Calculated properties

Compound, Symmetry, Case, Method, Result
Nb4AlC3, "P63/mmc, #194", "Sn-for-Al substitution, doped with 12.5% tin", DFT (r2SCAN), electronic density of states near the Fermi level (within about 0.4 eV) 0.319 states/eV per atom
Mg2MnRh3, P4/mmm, "neutral Mn vacancy, 24-atom cell", PBEsol+DMFT, long-time d-shell moment in the paramagnet (maximum over sites) 3.578 Bohr magnetons; highest instantaneous on-site magnetic moment of the d electrons 3.739 Bohr magnetons
Cs4TeHI, I4mm, "(100) surface, 11.3 Å film", DFT (r2SCAN), electron affinity (EA) 0.82 eV
Ni2AgIn2, "P-3m1, #164", -, HISS, electronic density of states near the Fermi level (within about 0.2 eV) 0.336 states/eV per atom